First-principles data

Within HSE06 + spin-orbit coupling, electron carriers in orthorhombic SnSe (Pnma) is found to have a S (300 K, doping 1e+18 cm⁻³) of -367 uV/K, a S (300 K, doping 1e+19 cm⁻³) of -180 uV/K, a S (300 K, doping 1e+20 cm⁻³) of -81 uV/K and a S (300 K, doping 1e+21 cm⁻³) of -36 uV/K.
Within HSE06 + spin-orbit coupling, free holes in calcium chromium oxide CaCrO4 (Cmcm) is found to have a S (300 K, doping 1e+18 cm⁻³) of 694 uV/K, a S (300 K, doping 1e+19 cm⁻³) of 496 uV/K, a S (300 K, doping 1e+20 cm⁻³) of 298 uV/K and a S (300 K, doping 1e+21 cm⁻³) of 114 uV/K.
Within r2SCAN + spin-orbit coupling, electrons in Ba6HfO8 (Fm-3m) is found to have a S (300 K, doping 1e+18 cm⁻³) of -431 uV/K, a S (300 K, doping 1e+19 cm⁻³) of -239 uV/K, a S (300 K, doping 1e+20 cm⁻³) of -84 uV/K and a S (300 K, doping 1e+21 cm⁻³) of -50 uV/K.
Within r2SCAN + spin-orbit coupling, electrons in Li16Ta2ON8 (R-3) is found to have a S (300 K, doping 1e+18 cm⁻³) of -567 uV/K, a S (300 K, doping 1e+19 cm⁻³) of -369 uV/K, a S (300 K, doping 1e+20 cm⁻³) of -182 uV/K and a S (300 K, doping 1e+21 cm⁻³) of -52 uV/K.
Within r2SCAN + spin-orbit coupling, free holes in lithium niobium oxide LiNb3O8 (C2/c) is found to have a S (300 K, doping 1e+18 cm⁻³) of 669 uV/K, a S (300 K, doping 1e+19 cm⁻³) of 471 uV/K, a S (300 K, doping 1e+20 cm⁻³) of 281 uV/K and a S (300 K, doping 1e+21 cm⁻³) of 132 uV/K.
Within HSE06 + spin-orbit coupling, free holes in CsLiSO4 (Pnma) is found to have a S (300 K, doping 1e+18 cm⁻³) of 711 uV/K, a S (300 K, doping 1e+19 cm⁻³) of 513 uV/K, a S (300 K, doping 1e+20 cm⁻³) of 315 uV/K and a S (300 K, doping 1e+21 cm⁻³) of 130 uV/K.
Electron carriers in orthorhombic LaGaO3 (Pnma) was studied in r2SCAN + spin-orbit coupling, where its S (300 K, doping 1e+18 cm⁻³) equals -398 uV/K, its S (300 K, doping 1e+19 cm⁻³) equals -208 uV/K and its S (300 K, doping 1e+20 cm⁻³) equals -66 uV/K.
Within HSE06 + spin-orbit coupling, electron carriers in cesium lead oxide Cs2PbO3 (Cmcm) is found to have a S (300 K, doping 1e+18 cm⁻³) of -400 uV/K, a S (300 K, doping 1e+19 cm⁻³) of -210 uV/K and a S (300 K, doping 1e+20 cm⁻³) of -68 uV/K.
Electron carriers in thulium gold germanide TmAuGe (P6_3mc) was studied in r2SCAN + spin-orbit coupling (remark: The undoped crystal's own electrons and holes change the coefficient by 10 μV/K or more up to 10²¹ per cm³ at 300 K, up to 10²¹ at 600 K and up to 10²¹ at 900 K, and the second set's often at heavier doping and lower temperature too. Those values hang on the overlap, and on giving electrons and holes the same relaxation time. r2SCAN can close a real gap), where its S (300 K, doping 1e+18 cm⁻³) equals -39 uV/K, its S (300 K, doping 1e+19 cm⁻³) equals -41 uV/K, its S (300 K, doping 1e+20 cm⁻³) equals -53 uV/K and its S (300 K, doping 1e+21 cm⁻³) equals -67 uV/K.
Within r2SCAN + spin-orbit coupling, free holes in calcium carbide CaC2 (I4/mmm) is found to have a S (300 K, doping 1e+18 cm⁻³) of 652 uV/K, a S (300 K, doping 1e+19 cm⁻³) of 454 uV/K, a S (300 K, doping 1e+20 cm⁻³) of 258 uV/K and a S (300 K, doping 1e+21 cm⁻³) of 85 uV/K.
Electron carriers in rock-salt PrP was studied in hybrid DFT (HSE06), where its S (300 K, doping 1e+18 cm⁻³) equals -3 uV/K, its S (300 K, doping 1e+19 cm⁻³) equals -3 uV/K, its S (300 K, doping 1e+20 cm⁻³) equals -7 uV/K and its S (300 K, doping 1e+21 cm⁻³) equals -16 uV/K.
Within HSE06 + spin-orbit coupling, electrons in K2TiO3 (Cmcm) is found to have a S (300 K, doping 1e+18 cm⁻³) of -584 uV/K, a S (300 K, doping 1e+19 cm⁻³) of -387 uV/K, a S (300 K, doping 1e+20 cm⁻³) of -201 uV/K and a S (300 K, doping 1e+21 cm⁻³) of -80 uV/K.
Within r2SCAN + spin-orbit coupling, electron carriers in SrYAgSeS2 (Cmcm) is found to have a S (300 K, doping 1e+18 cm⁻³) of -492 uV/K, a S (300 K, doping 1e+19 cm⁻³) of -297 uV/K, a S (300 K, doping 1e+20 cm⁻³) of -124 uV/K and a S (300 K, doping 1e+21 cm⁻³) of -35 uV/K.
Free holes in Sc2(CO3)3 (I2_13) was studied in r2SCAN + spin-orbit coupling (remark: The holes are so heavy that they may hop rather than move in bands, which the calculation assumes), where its S (300 K, doping 1e+18 cm⁻³) equals 829 uV/K, its S (300 K, doping 1e+19 cm⁻³) equals 630 uV/K, its S (300 K, doping 1e+20 cm⁻³) equals 432 uV/K and its S (300 K, doping 1e+21 cm⁻³) equals 231 uV/K.
Within r2SCAN + spin-orbit coupling, free holes in strontium magnesium fluoride SrMgF4 (Cmc2_1) (remark: The holes are so heavy that they may hop rather than move in bands, which the calculation assumes) is found to have a S (300 K, doping 1e+18 cm⁻³) of 800 uV/K, a S (300 K, doping 1e+19 cm⁻³) of 602 uV/K, a S (300 K, doping 1e+20 cm⁻³) of 404 uV/K and a S (300 K, doping 1e+21 cm⁻³) of 205 uV/K.
Within HSE06 + spin-orbit coupling, free holes in skutterudite RhAs3 is found to have a S (300 K, doping 1e+18 cm⁻³) of 76 uV/K and a S (300 K, doping 1e+19 cm⁻³) of 50 uV/K.